DFT results

Within r2SCAN+rVV10, a C atom (in C8H10O2Ru; bonded to 2 H, C and Ru; one of 2 alike) of reacted tricarbonyl(2,3-dimethylbutadiene)ruthenium (split into C8H10O2Ru (on Al and Ru) and CO (on Ru)) on pristine RuAl(110) (coverage 1.00 per nm²) (remark: other products may be lower) is found to have a d(C–H) of 1.08 angstrom, a r(C-C) of 1.41 angstrom, a d(C–Ru) of 2.20 angstrom and a z coordinate relative to the highest non-hydrogen atom of the slab without adsorbate of 4.1 angstrom. A C atom (bonded to 2 H and 2 C; one of 2 alike) of intact adsorbed BuOH on hydroxylated (-111) face of monoclinic-phase HfO2 bearing 2.3 terminal and 2.3 bridging OH groups per square nanometer (coverage 0.76 per nm²) was studied in r2SCAN+rVV10, where its d(C–H) equals 1.10 angstrom, its r(C-C) equals 1.52 angstrom and its z coordinate relative to the highest non-hydrogen atom of the slab without adsorbate equals 2.3 angstrom.